Computed values

formula  space group  functional  atomic volume [Å^3/atom]
Al2MgSe4  P3m1  DFT-r2SCAN  23.3
Cu6BaP2  I4/mmm  r2SCAN+rVV10  15.7
Cu2HfSc  Fm-3m  DFT-r2SCAN  16.8
AlMg2NaTe4  I-4  HSEsol  33.4
Li5CaEuBi3  I4mm  r2SCAN+rVV10  23.5
Mo2VAlO6  R32  r2SCAN+U  10.6
Ag4(AsO4)Cl  P21  r2SCAN+rVV10  15.4
ZnAl2TiN4  P3m1  DFT-r2SCAN  10.5